DFT results

trigonal CdAs2O6 in P-31m | PBE | heat of formation: -1.24 eV per atom